crystal; functional; remark; result
Al(111) [Fm-3m]/SrCaGe(001) [Pnma]; r2SCAN+rVV10 with HSE06 band edges; this method failed a lab check: a barrier's change between two metals on one substrate; "n-SBH 0.65 eV; p-SBH 0.21 eV"
Ni3Si/F-terminated diamond(100); r2SCAN with HSE06 band edges; this method failed its lab check; "n-SBH 1.33 eV; p-SBH 3.97 eV"
CuAl/c-BN(110); r2SCAN with HSE06 band edges; this method failed its lab check; "n-SBH 2.70 eV; p-SBH 3.08 eV"
Ni2Si on Si(111), with segregated Ba; r2SCAN with HSE06 band edges; this method failed its lab check; "n-SBH 0.08 eV; p-SBH 1.04 eV"
Mg2La/4H-SiC(0001); r2SCAN with HSE06 band edges; this method failed its lab check; "n-SBH 1.13 eV; p-SBH 2.00 eV"
PdSi/AlSb(001); r2SCAN with HSE06 band edges; "this method failed a lab check: a barrier's change between two contacts on one III–V crystal; this method failed a lab check: a barrier's change between two nitrides or other such compounds on Si or Ge"; "n-SBH 0.95 eV; p-SBH 0.63 eV"
GaN–La0.6Ca0.4O1.3 interface; r2SCAN with hybrid band edges; "a learned potential made the glass; this method failed a lab check: barrier for electrons"; ΔEc (La0.6Ca0.4O1.3 relative to GaN) 1.615 eV
CaAl2/Si(110); r2SCAN with HSE06 band edges; this method failed its lab check; "n-SBH 0.42 eV; p-SBH 0.70 eV"